First-principles data

- Si dangling bond (backed by two Ge and one O) with added CH3 near the interface of HfO2/SiO2 on Si0.75Ge0.25(001) strained to Si, in Si0.75Ge0.25, 0.4 Å from interface 4 (lower (001) face of Si0.75Ge0.25, against SiO2): DFT (r2SCAN) (remark: one site in one model; this method missed its lab check) carbon-hydrogen bond length, charge state 0 1.094 Å, harmonic C-H stretch wavenumber, charge state 0 3058 1/cm, C-H stretching-mode wavenumber including anharmonicity, charge state 0 2941 1/cm, harmonic vibrational frequency of the C-D stretch, charge 0 2245 1/cm, anharmonic stretch wavenumber of the C-D bond, charge 0 2182 1/cm